Relaxed structures from a DFT study of interstitial Ni at the perfect screw dislocation in GaP (F-43m)

They can include metastable forms and reference structures, such as a clean host or a free molecule. Learned potentials proposed many of the starting structures, and made any amorphous part.

The defect in the dipole's cell (Ga288NiP288, charge +2), relaxed in r2SCAN:
577
Lattice="20.4179 -18.8984 1.9269 19.8643 18.8984 -1.9277 0 0 15.4207" pbc="T T T"
Ga 28.944 9.847 -0.948
P 13.308 8.979 -0.721
P 26.702 9.111 -0.736
Ga 13.304 6.618 -0.644
Ga 15.531 9.784 -0.576
P 15.53 12.147 -0.551
Ga 24.448 13.043 -0.583
P 17.793 5.888 -0.478
P 24.474 5.955 -0.533
Ga 20.009 6.702 -0.461
P 20.004 9.061 -0.51
Ga 22.225 9.875 -0.548
P 22.222 12.234 -0.494
Ga 17.75 12.957 -0.463
P 22.27 2.777 -0.285
Ga 17.821 3.531 -0.33
P 17.728 15.317 -0.329
Ga 19.942 16.139 -0.296
P 26.692 -0.397 0.043
Ga 15.798 0.363 -0.03
Ga 22.301 0.424 -0.007
Ga 39.153 0.386 0.003
P 19.865 18.493 -0.044
P 13.648 -0.489 0.052
Ga 5.565 0.456 0.095
P 24.693 -3.534 0.412
Ga 13.582 -2.843 0.372
Ga 28.804 0.537 0.415
P 5.474 2.801 0.369
Ga 34.6 3.488 0.394
Ga 26.911 -2.734 0.512
P 32.372 2.663 0.555
Ga 7.701 3.544 0.612
Ga 11.353 -6.05 0.738
P 11.399 -3.734 0.662
P 7.701 5.914 0.718
P 29.229 -6.704 0.837
Ga 30.076 6.702 0.848
P 30.083 9.059 0.931
Ga 9.933 6.652 1.037
P 9.941 9.018 0.96
P 9.09 -6.695 1.065
Ga 31.458 -5.956 1.156
P 31.455 -3.572 1.234
Ga 27.816 3.694 1.23
P 27.821 6.02 1.158
Ga 12.183 9.755 1.169
Ga 25.58 9.906 1.227
P 12.241 2.672 1.301
P 14.44 5.85 1.327
P 25.588 12.265 1.3
Ga 6.77 -2.661 1.446
Ga 16.661 6.655 1.427
Ga 23.349 6.744 1.398
P 16.655 9.017 1.369
P 23.354 9.101 1.364
Ga 18.877 9.826 1.418
Ga 14.411 12.919 1.367
P 4.555 -3.494 1.511
Ga 33.684 -2.824 1.507
P 10.31 -0.554 1.507
P 25.624 2.802 1.54
Ga 14.455 3.488 1.476
P 21.134 5.925 1.476
P 18.869 12.186 1.46
Ga 21.089 12.999 1.457
P 18.945 2.741 1.637
Ga 21.148 3.568 1.622
P 21.059 15.356 1.605
P 33.579 -0.464 1.816
Ga 12.45 0.35 1.854
Ga 2.196 0.421 1.917
Ga 19.022 0.39 1.929
Ga 25.563 0.438 1.904
Ga 35.812 0.363 1.912
P 16.825 -0.436 1.968
P 23.398 -0.385 1.963
P 6.689 -0.325 2.001
P 19.223 -16.158 2.186
Ga 21.44 -15.34 2.209
P 21.333 -3.553 2.224
Ga 16.889 -2.793 2.203
P 21.414 -12.981 2.347
P 14.678 -3.605 2.321
Ga 23.539 -2.737 2.273
P 35.743 2.71 2.268
Ga 4.361 3.58 2.308
Ga 16.943 -12.244 2.385
Ga 23.638 -12.181 2.425
P 16.933 -9.883 2.441
Ga 19.158 -9.08 2.399
P 19.146 -6.718 2.357
Ga 14.687 -5.962 2.444
Ga 21.366 -5.914 2.368
P 14.713 -13.047 2.476
P 23.634 -9.817 2.459
P 25.863 -6.654 2.527
P 28.125 -3.497 2.548
Ga 10.202 -2.799 2.499
Ga 12.461 -9.101 2.643
Ga 25.86 -9.02 2.593
P 8.827 2.878 2.627
Ga 31.235 3.535 2.598
P 12.463 -6.749 2.663
Ga 28.102 -5.885 2.7
P 31.225 5.893 2.706
Ga 8.747 0.558 2.898
Ga 28.95 9.872 2.906
Ga 28.836 0.624 2.966
P 11.081 5.857 3.029
P 32.611 -6.786 3.077
Ga 7.965 -5.854 3.052
P 28.972 2.941 3.119
Ga 11.079 3.487 3.127
Ga 26.688 6.785 3.116
P 13.306 8.995 3.141
P 26.705 9.132 3.126
P 7.99 -3.481 3.216
Ga 30.354 -2.846 3.19
Ga 13.31 6.631 3.216
P 24.478 5.967 3.318
P 20.002 9.055 3.346
Ga 15.531 9.789 3.281
Ga 22.223 9.869 3.307
P 15.527 12.153 3.308
Ga 24.445 13.036 3.269
P 34.824 -3.615 3.415
Ga 24.48 3.612 3.439
P 17.787 5.878 3.38
Ga 20.004 6.696 3.394
P 22.221 12.227 3.36
Ga 17.749 12.961 3.395
Ga 37.037 -2.795 3.543
Ga 3.409 -2.721 3.496
P 15.591 2.7 3.467
Ga 17.808 3.518 3.529
P 17.724 15.322 3.534
P 22.281 2.783 3.569
Ga 19.937 16.143 3.566
P 3.265 -0.377 3.826
P 36.975 -0.437 3.787
P 26.823 -0.324 3.83
Ga 15.639 0.356 3.838
Ga 39.181 0.388 3.839
P 19.853 18.497 3.83
P 13.394 -0.459 3.93
P 20.152 -0.407 3.88
Ga 5.448 0.424 3.913
Ga 22.331 0.433 3.859
Ga 32.642 0.371 3.852
P 22.562 -16.124 4.115
Ga 18.102 -15.375 4.145
P 18.014 -3.581 4.144
Ga 20.222 -2.763 4.125
P 30.507 -0.57 4.129
Ga 13.533 -2.808 4.229
P 5.486 2.793 4.226
P 18.07 -13.015 4.291
Ga 20.295 -12.207 4.283
P 20.283 -9.845 4.328
P 22.5 -6.678 4.318
Ga 18.034 -5.94 4.279
P 24.698 -3.508 4.252
Ga 26.908 -2.687 4.326
Ga 34.63 3.512 4.254
P 24.758 -12.96 4.359
Ga 13.602 -12.251 4.446
Ga 15.821 -9.102 4.385
Ga 22.509 -9.044 4.37
P 15.815 -6.744 4.357
Ga 24.725 -5.879 4.41
P 32.409 2.691 4.4
Ga 26.984 -12.181 4.534
P 13.596 -9.899 4.522
P 26.984 -9.821 4.542
P 11.285 -3.504 4.498
Ga 7.69 3.663 4.508
Ga 11.305 -5.896 4.587
P 7.683 5.992 4.586
P 29.23 -6.718 4.679
Ga 30.083 6.71 4.689
Ga 29.221 -9.084 4.76
P 9.942 9.031 4.813
P 30.084 9.064 4.779
P 9.083 -6.663 4.927
Ga 9.937 6.666 4.889
Ga 31.492 -6.078 4.988
P 31.541 -3.749 5.038
Ga 27.793 3.687 5.05
P 27.83 6.018 5.01
Ga 12.182 9.761 5.045
Ga 25.57 9.911 5.084
P 12.228 2.626 5.187
P 14.433 5.834 5.185
P 16.654 9.013 5.224
P 23.351 9.098 5.221
P 25.573 12.262 5.161
Ga 14.409 12.916 5.232
Ga 6.788 -2.696 5.276
Ga 14.446 3.466 5.343
P 21.133 5.926 5.332
Ga 16.655 6.649 5.283
Ga 23.347 6.742 5.251
Ga 18.877 9.826 5.273
P 18.872 12.187 5.314
Ga 21.095 13.002 5.311
P 4.561 -3.507 5.361
Ga 33.726 -2.856 5.355
P 25.613 2.839 5.385
Ga 8.718 0.517 5.516
P 18.949 2.742 5.49
Ga 21.152 3.57 5.471
P 21.069 15.361 5.458
P 33.787 -0.489 5.674
Ga 25.657 0.496 5.69
P 6.578 -0.373 5.79
P 16.838 -0.439 5.769
P 23.486 -0.371 5.815
Ga 2.197 0.42 5.806
Ga 19.034 0.39 5.761
Ga 35.948 0.366 5.774
Ga 12.357 0.316 5.923
P 19.229 -16.157 6.04
Ga 16.889 -2.792 6.046
Ga 21.445 -15.344 6.061
P 14.677 -3.607 6.146
P 21.355 -3.539 6.086
Ga 23.569 -2.73 6.131
P 35.765 2.707 6.12
Ga 4.359 3.578 6.149
P 21.417 -12.984 6.201
Ga 16.955 -12.231 6.243
P 19.156 -6.708 6.217
Ga 21.378 -5.904 6.225
P 14.726 -13.03 6.338
Ga 23.641 -12.183 6.281
P 16.941 -9.872 6.301
P 23.63 -9.822 6.313
Ga 19.166 -9.07 6.257
Ga 14.689 -5.964 6.285
Ga 25.859 -9.044 6.442
P 25.851 -6.677 6.373
P 28.078 -3.545 6.361
P 30.485 -0.61 6.385
P 8.821 2.755 6.416
Ga 31.259 3.542 6.418
Ga 12.462 -9.097 6.464
P 12.459 -6.742 6.459
Ga 28.083 -5.922 6.541
Ga 10.201 -2.892 6.568
P 31.216 5.896 6.554
Ga 30.32 -2.948 6.83
Ga 28.946 9.856 6.762
Ga 7.945 -5.865 6.921
P 10.295 -0.57 6.913
P 28.968 2.909 6.935
P 11.066 5.857 6.879
P 32.606 -6.782 6.965
Ga 11.039 3.491 6.956
Ga 26.682 6.795 6.96
P 13.307 8.979 6.998
P 26.7 9.133 6.977
P 7.951 -3.507 7.103
Ga 28.683 0.647 7.052
Ga 13.303 6.619 7.071
Ga 15.53 9.783 7.137
Ga 24.449 13.042 7.133
P 17.794 5.89 7.235
P 24.476 5.969 7.175
Ga 20.01 6.704 7.25
P 20.005 9.062 7.203
Ga 22.227 9.874 7.164
P 15.529 12.146 7.165
P 22.223 12.233 7.219
P 34.816 -3.619 7.293
Ga 3.422 -2.714 7.348
P 15.617 2.707 7.327
Ga 24.47 3.618 7.301
Ga 17.75 12.956 7.251
Ga 37.029 -2.799 7.409
P 22.28 2.782 7.424
Ga 17.821 3.534 7.382
P 17.728 15.315 7.389
Ga 19.941 16.137 7.419
Ga 32.536 0.34 7.518
P 3.346 -0.366 7.691
P 20.164 -0.397 7.736
P 36.97 -0.445 7.694
Ga 15.796 0.366 7.685
Ga 22.374 0.433 7.715
Ga 39.166 0.386 7.722
P 19.865 18.491 7.677
P 13.647 -0.486 7.765
P 26.779 -0.388 7.76
Ga 5.565 0.456 7.807
P 22.558 -16.123 7.976
Ga 18.116 -15.367 8.003
P 18.011 -3.569 7.998
Ga 20.226 -2.756 7.981
P 18.077 -13.011 8.147
Ga 20.3 -12.205 8.137
Ga 18.031 -5.931 8.134
P 24.716 -3.518 8.114
Ga 13.583 -2.84 8.084
P 5.474 2.802 8.081
Ga 34.609 3.481 8.095
P 24.759 -12.96 8.218
P 20.288 -9.844 8.183
Ga 15.815 -9.094 8.242
Ga 22.512 -9.045 8.227
P 15.807 -6.733 8.214
P 22.505 -6.68 8.175
Ga 26.953 -2.769 8.217
P 32.365 2.645 8.226
Ga 13.596 -12.233 8.3
Ga 24.73 -5.892 8.266
Ga 7.701 3.545 8.323
Ga 26.98 -12.164 8.418
P 13.579 -9.871 8.376
P 26.982 -9.808 8.41
Ga 11.355 -6.045 8.449
P 11.4 -3.73 8.374
P 7.7 5.916 8.428
P 29.22 -6.706 8.531
Ga 29.225 -9.077 8.618
Ga 30.091 6.705 8.553
P 30.086 9.06 8.639
Ga 9.932 6.657 8.746
P 9.937 9.025 8.668
P 9.092 -6.688 8.777
Ga 31.452 -5.965 8.828
P 27.828 6.035 8.847
P 31.449 -3.58 8.852
Ga 27.769 3.719 8.885
Ga 12.174 9.777 8.879
Ga 25.582 9.901 8.949
P 12.24 2.675 9.011
P 14.438 5.853 9.041
P 25.589 12.262 9.016
Ga 16.66 6.657 9.139
Ga 23.35 6.746 9.112
P 16.654 9.018 9.082
P 23.355 9.101 9.077
Ga 18.876 9.827 9.13
Ga 14.398 12.929 9.075
P 4.556 -3.495 9.225
Ga 33.676 -2.817 9.201
Ga 6.77 -2.661 9.159
P 10.307 -0.553 9.217
P 25.614 2.844 9.249
Ga 14.453 3.492 9.188
P 21.136 5.926 9.187
P 18.868 12.186 9.173
Ga 21.089 12.998 9.169
P 18.948 2.743 9.345
Ga 21.152 3.57 9.332
P 21.058 15.354 9.318
P 33.539 -0.465 9.506
Ga 2.196 0.419 9.633
Ga 12.445 0.352 9.564
Ga 19.033 0.392 9.634
Ga 35.788 0.355 9.614
Ga 25.687 0.519 9.622
P 16.833 -0.434 9.674
P 23.52 -0.373 9.702
P 6.689 -0.325 9.713
P 19.224 -16.158 9.903
Ga 21.441 -15.341 9.923
P 21.367 -3.538 9.939
Ga 16.894 -2.791 9.912
P 14.681 -3.603 10.031
Ga 23.59 -2.739 10
P 35.722 2.701 9.983
Ga 4.361 3.579 10.02
P 21.413 -12.982 10.059
Ga 16.945 -12.244 10.095
Ga 23.636 -12.185 10.137
Ga 19.163 -9.075 10.11
P 19.157 -6.711 10.068
Ga 21.38 -5.905 10.08
P 14.712 -13.052 10.182
P 16.936 -9.882 10.152
P 23.629 -9.822 10.17
P 25.85 -6.67 10.238
Ga 14.69 -5.96 10.155
Ga 10.201 -2.798 10.21
Ga 25.854 -9.032 10.303
P 28.093 -3.553 10.255
P 8.827 2.88 10.337
Ga 31.266 3.52 10.286
Ga 12.465 -9.099 10.353
P 12.466 -6.747 10.374
Ga 28.088 -5.93 10.41
P 31.223 5.88 10.413
Ga 8.747 0.56 10.61
Ga 28.951 9.862 10.62
P 11.079 5.863 10.739
P 32.591 -6.758 10.782
Ga 7.965 -5.855 10.766
Ga 30.32 -2.922 10.78
P 28.95 3.024 10.77
Ga 11.079 3.491 10.837
Ga 26.702 6.748 10.846
P 26.712 9.104 10.842
P 7.99 -3.482 10.928
Ga 28.778 0.794 10.929
Ga 13.306 6.643 10.926
P 13.298 9.011 10.851
P 24.478 5.966 11.033
Ga 15.526 9.797 10.991
Ga 22.223 9.867 11.02
P 15.518 12.16 11.016
Ga 24.445 13.034 10.982
P 34.8 -3.605 11.124
P 17.787 5.878 11.089
Ga 20.004 6.696 11.105
P 20.002 9.055 11.057
P 22.221 12.225 11.071
Ga 17.742 12.964 11.105
Ga 3.408 -2.722 11.209
P 15.591 2.699 11.174
Ga 17.808 3.519 11.237
Ga 24.472 3.62 11.182
P 17.713 15.325 11.241
Ga 37.019 -2.794 11.252
P 22.28 2.78 11.278
Ga 19.93 16.143 11.275
P 30.425 -0.653 11.408
P 3.266 -0.378 11.539
P 36.944 -0.438 11.499
Ga 15.635 0.355 11.541
P 19.845 18.497 11.537
P 13.39 -0.461 11.636
P 20.167 -0.408 11.575
Ga 5.449 0.424 11.626
Ga 22.351 0.43 11.568
Ga 32.542 0.351 11.563
Ga 39.158 0.385 11.551
P 22.562 -16.126 11.828
Ga 20.229 -2.764 11.833
P 26.898 -0.38 11.753
Ga 18.088 -15.38 11.857
P 18.019 -3.582 11.851
Ga 13.53 -2.809 11.937
P 5.487 2.793 11.937
P 18.063 -13.02 12.003
Ga 20.29 -12.211 11.994
P 20.281 -9.848 12.04
P 22.501 -6.68 12.033
Ga 18.036 -5.941 11.989
P 24.722 -3.514 11.988
Ga 34.585 3.487 11.972
P 24.757 -12.961 12.07
Ga 15.82 -9.106 12.096
Ga 22.508 -9.047 12.083
P 15.815 -6.748 12.067
Ga 24.728 -5.889 12.131
Ga 26.969 -2.775 12.111
P 32.349 2.667 12.134
Ga 13.602 -12.258 12.156
Ga 26.984 -12.182 12.245
P 13.593 -9.906 12.232
P 11.283 -3.508 12.208
Ga 7.691 3.664 12.219
P 26.983 -9.822 12.254
Ga 11.303 -5.9 12.298
P 7.684 5.994 12.297
P 29.226 -6.718 12.396
Ga 30.078 6.681 12.416
Ga 29.221 -9.082 12.473
P 9.941 9.036 12.527
P 30.08 9.042 12.49
P 9.083 -6.672 12.638
Ga 9.937 6.671 12.601
Ga 31.479 -6.029 12.7
P 31.491 -3.69 12.74
P 27.838 5.941 12.74
Ga 12.175 9.784 12.756
Ga 25.574 9.897 12.796
P 12.228 2.626 12.896
Ga 27.798 3.586 12.892
P 14.432 5.835 12.891
P 16.652 9.015 12.931
P 23.351 9.094 12.932
P 25.575 12.252 12.87
Ga 14.402 12.928 12.942
Ga 6.788 -2.698 12.987
Ni 28.989 -0.35 13.036
P 21.133 5.923 13.041
Ga 16.654 6.65 12.992
Ga 23.347 6.739 12.971
Ga 18.875 9.826 12.982
P 18.87 12.188 13.021
Ga 21.093 13.002 13.02
P 4.561 -3.509 13.073
Ga 33.689 -2.839 13.062
P 25.589 2.809 13.112
Ga 14.446 3.466 13.051
Ga 8.72 0.517 13.227
P 18.946 2.74 13.196
Ga 21.151 3.567 13.186
P 21.067 15.362 13.164
P 33.7 -0.479 13.397
P 6.58 -0.374 13.501
P 16.829 -0.443 13.467
P 23.439 -0.383 13.534
Ga 2.191 0.42 13.514
Ga 19.022 0.387 13.451
Ga 35.883 0.356 13.478
Ga 25.605 0.482 13.52
Ga 12.358 0.315 13.632
P 19.217 -16.161 13.751
Ga 21.437 -15.347 13.771
P 21.346 -3.549 13.797
Ga 16.883 -2.797 13.75
P 35.742 2.701 13.833
P 21.413 -12.988 13.912
P 19.149 -6.717 13.928
Ga 21.371 -5.912 13.938
P 14.672 -3.614 13.853
Ga 23.558 -2.739 13.852
Ga 4.358 3.578 13.859
Ga 16.939 -12.245 13.955
Ga 23.637 -12.187 13.992
P 16.932 -9.883 14.013
P 23.628 -9.826 14.024
Ga 19.158 -9.079 13.969
Ga 14.684 -5.971 13.994
P 14.708 -13.049 14.052
P 25.852 -6.683 14.094
P 28.105 -3.564 14.134
P 8.823 2.754 14.127
Ga 12.457 -9.11 14.176
Ga 25.858 -9.048 14.155
P 12.455 -6.753 14.169
Ga 31.167 3.501 14.203
Ga 28.087 -5.933 14.271
Ga 10.201 -2.894 14.278
P 31.201 5.868 14.282
Ga 7.945 -5.87 14.631
Ga 30.352 -2.917 14.62
P 10.296 -0.571 14.623
P 30.417 -0.584 14.634
P 11.066 5.856 14.589
P 32.592 -6.751 14.681
Ga 11.04 3.49 14.666
Ga 26.689 6.764 14.682
P 7.951 -3.51 14.812
P 28.951 2.736 14.758
P 34.8 -3.609 14.997
P 15.616 2.704 15.034
Ga 24.473 3.603 15.05
Ga 37.016 -2.795 15.117
Ga 3.42 -2.712 15.056
Ga 32.506 0.353 15.307
P 3.345 -0.365 15.397
P 20.11 -0.407 15.433
P 36.951 -0.44 15.39
P 22.556 -16.123 15.684
Ga 18.096 -15.374 15.711
P 17.994 -3.579 15.705
Ga 20.205 -2.764 15.685
Ga 20.293 -12.211 15.847
Ga 18.021 -5.94 15.844
P 18.069 -13.018 15.857
P 24.759 -12.96 15.928
P 20.282 -9.851 15.894
Ga 22.507 -9.052 15.938
P 15.798 -6.742 15.924
P 22.496 -6.69 15.887
Ga 13.578 -12.251 16.017
Ga 15.805 -9.104 15.952
Ga 24.72 -5.898 15.98
Ga 26.98 -12.164 16.13
P 13.571 -9.885 16.088
P 26.984 -9.807 16.123
Ga 29.227 -9.075 16.336
